Simulation summary

compound  symmetry  case  theory  remark  strain energy [meV per atom]  longitudinal stress in uniaxial tension (+) or compression (−) [GPa]
KBiRu2O6  No. 44  -1.5% uniaxial strain along [001]  GGA-PBEsol  doubtful  1.367  -2.206